Simulation summary

formula & space group & functional & result & experiment \\
\hline
KCu3Au2 & P6/mmm & r²SCAN & crystallographic density D$_x$ 9.60 g/cm3; energy relative to competing phases 130 meV atom⁻¹; cohesive energy 3.27 eV atom⁻¹; density of states at the Fermi energy 0.24 per eV per atom & - \\
LiAsTe2 & C2/m & r²SCAN+rVV10 & crystallographic density D$_x$ 5.00 g/cm3; cohesive energy 2.79 eV atom⁻¹ & - \\
WReB$_4$ & Pmma & r²SCAN & crystallographic density D$_x$ 12.32 g/cm3; energy relative to competing phases 4 meV atom⁻¹; cohesive energy 7.12 eV atom⁻¹; density of states at the Fermi energy 0.25 per eV per atom & - \\
ZrSnSi$_2$Se$_6$ & P312 & r²SCAN+rVV10 & crystallographic density D$_x$ 4.68 g/cm3; energy relative to competing phases 34 meV atom⁻¹; cohesive energy 4.29 eV atom⁻¹ & - \\
Er$_2$O$_2$(SO$_4$) & C2/c & r²SCAN & crystallographic density D$_x$ 7.51 g/cm3; energy relative to competing phases -39 meV atom⁻¹ & - \\
Be$_2$GeS$_4$ & Pmn2$_1$ & r²SCAN & crystallographic density D$_x$ 2.92 g/cm3; energy relative to competing phases 45 meV atom⁻¹; cohesive energy 4.15 eV atom⁻¹ & - \\
MgMnB2O5 & P-1 & r²SCAN+U & crystallographic density D$_x$ 3.35 g/cm3; energy relative to competing phases 0 meV atom⁻¹ & - \\
AgAuSe & Cmme & r²SCAN+D4 & crystallographic density D$_x$ 9.49 g/cm3; energy relative to competing phases 76 meV atom⁻¹; density of states at the Fermi energy 0.05 per eV per atom & - \\
CaB2C2 & I4/mcm & r²SCAN & crystallographic density D$_x$ 2.70 g/cm3; energy relative to competing phases -71 meV atom⁻¹; cohesive energy 6.37 eV atom⁻¹ & - \\
rocksalt tin monosulfide & Fm$\bar{3}$m & rev-vdW-DF2 & crystallographic density D$_x$ 5.09 g/cm3; energy relative to competing phases 40 meV atom⁻¹; density of states at the Fermi energy 0.01 per eV per atom & SnS (orthorhombic, Pnma): density 5.08 g/cm³ \\
AlAs7 & P213 & r²SCAN+rVV10 & crystallographic density D$_x$ 4.54 g/cm3; energy relative to competing phases 171 meV atom⁻¹; cohesive energy 3.13 eV atom⁻¹ & - \\
Na$_3$SbTe$_3$ & R3c & r²SCAN+rVV10 & crystallographic density D$_x$ 4.43 g/cm3; energy relative to competing phases 12 meV atom⁻¹; cohesive energy 2.72 eV atom⁻¹ & - \\